{"compound": "quartz (silicon dioxide)", "space_group": "P3₂21", "system": "interstitial lithium neighboring substitutional carbon on the oxygen site (Liᵢ–C_O), total magnetic moment 1 μB for q = +2 and 2 μB for q = +1, metastable configuration at q = +1", "method": "HSE06 hybrid DFT", "remark": "one charge is never the lowest (negative U); the pair isn't bound at some charges; one vibration describes it poorly; from an extrapolated curve; such values missed their lab check", "S (q = +1, from the q = +2 geometry)": 150}
{"compound": "C-type yttrium(III) oxide", "system": "substitutional germanium on the yttrium site (Ge_Y), Y site with 6 O ligands, mean bond length 2.28 Å, net spin moment 0 μB when the charge is +1 and 1 μB when it is 0", "method": "r2SCAN meta-GGA", "remark": "one charge is never the lowest (negative U); one vibration describes it poorly; such values missed their lab check", "S (q = +1, from the q = 0 geometry)": 36, "effective harmonic phonon energy of the q = +1 potential energy curve in the +1/0 configuration coordinate diagram [meV]": 62, "effective harmonic phonon energy of the q = 0 potential energy curve in the +1/0 configuration coordinate diagram [meV]": 25}
{"compound": "hexagonal lanthanum(III) oxide", "space_group": "P3̄m1", "system": "substitutional nickel on the lanthanum site (Ni_La), total magnetic moment 2 μB for q = -1 and 1 μB for q = -2, metastable configuration at q = -2", "method": "DD-r2SCAN", "remark": "it has rearranged away from the named sites; one vibration describes it poorly; such values missed their lab check", "S (q = -1, from the q = -2 geometry)": 44, "effective harmonic phonon energy of the q = -1 potential energy curve in the -1/-2 configuration coordinate diagram [meV]": 31, "S (q = -2, from the q = -1 geometry)": 79, "effective harmonic phonon energy of the q = -2 potential energy curve in the -1/-2 configuration coordinate diagram [meV]": 18}